{"compound": "bare Ni(111)", "system": "ordered monolayer of the phosphonic acid C18H39O3P (R-PO(OH)2 → RPO3H* + ½ H2, R = octadecyl), 4.81 molecules per nm², 1 per cell", "method": "rev-vdW-DF2", "remark": "not checked against measurements; uncertain by about 0.2 μB", "adsorption-induced change in the spin magnetic moment of the ferromagnetic slab [μB per molecule]": 0.2}